First-principles data

Compound & Space group & Functional & Remark & ΔE relative to the Fmm2 configuration [meV/atom] \\
\hline
Mg$_6$As$_2$BiSb & #5 & PBE & - & -14.78 \\
Nb2WCrN4 & Pmm2 & optB88-vdW & doubtful: it includes the strain energy of another functional's geometry & 22.98 \\
In$_2$Al$_2$As$_3$P & #1 & PET-OMat-S (machine-learned potential) & - & 0.942 \\
Tl$_2$Ga$_2$SeTe$_3$ & #28 & PBEsol & - & 0.515 \\